Computed values

At the r²SCAN level, trigonal Mg3 S5 Se1 Zn3 [P3m1] shows an ε(0) of 7.6.

At the r²SCAN level, orthorhombic Cd3 Mg2 S4 Se1 [Imm2] (ε_biax = +0.75% in the (001) plane) shows an ε(0) of 8.0.

At the r2SCAN+D3(BJ)-ATM level, rhombohedral Ir4 P4 S1 Te3 [R3] shows an ε(0) of 19.6.

According to SG4, cubic Cs1 P1 Rb2 [Fm-3m] (remark: doubtful) has an ε(0) of 27.6.

At the r²SCAN level, tetragonal Mg2 Se1 Te1 [I-42d] (ε_biax = +1.2% in the (001) plane) shows an ε(0) of 7.2.

According to GGA-PBEsol, Mg2GeO4 [P-3m1] (on the lattice of Mg2SiO4) has an ε(0) of 7.7.

According to r²SCAN, monoclinic C2 Na1 Se2 [C2/m] has an ε(0) of 9.1.

According to GGA-PBEsol, K2ThCu2S4 [C2/m] (+1% biaxial strain in the (100) plane) (remark: doubtful) has an ε(0) of 11.9.